trigonal CdMn₂Te₃ (space group P3m1, No. 156), uniaxial strain ∥ [0001]: +2%, transverse dimensions constant by DFT-PBE → theoretical VBM–CBM gap 0.00 eV
rhombohedral CdPtF₆ (space group R3̄m, No. 166) by PBE0@PBE → theoretical VBM–CBM gap 5.40 eV
tetragonal La₂ReO₅ (space group I4/m, No. 87), uniaxial strain ∥ [110]: -1.5%, transverse dimensions constant by DFT-PBEsol → theoretical VBM–CBM gap 0.99 eV
fluorite-type PtSn₂ by DFT (LDA) → theoretical VBM–CBM gap 0.00 eV
hexagonal PbZnSe₂ (space group P6̄m2, No. 187) by DFT (r2SCAN) → theoretical VBM–CBM gap 0.48 eV
trigonal GeHfO₄ (space group P321, No. 150) by LAK → theoretical VBM–CBM gap 4.40 eV
monoclinic PdNi₃Ge₂Si₂ (space group Pm, No. 6), uniaxial strain ε = -3% along [100] by DFT-PBE → theoretical VBM–CBM gap 0.00 eV
orthorhombic ordered Sn₀.₅Si₀.₅O₂ (space group Cmmm, No. 65), (010) biaxial strain, ε = +0.75% by GW (G0W0@LDA) → theoretical VBM–CBM gap 4.03 eV
monoclinic HfNb₃Si₃Ge (space group Pm, No. 6), uniaxial strain ε = +0.5% along [010] by WC → theoretical VBM–CBM gap 0.00 eV
monoclinic ordered In₀.₂₅Al₀.₇₅As (space group Cm, No. 8), uniaxial strain ε = +1% along [001] by hybrid DFT (HSE06) → theoretical VBM–CBM gap 1.96 eV
tetragonal Al₄As₃PO₁₆ (space group I4̄, No. 82), uniaxial strain ε = +3% along [001] by PBE+D3 → theoretical VBM–CBM gap 4.40 eV
tetragonal AlHf₂VO₈ (space group I4̄, No. 82), (001) biaxial strain, ε = +1.2% by DFT-PBEsol → theoretical VBM–CBM gap 1.66 eV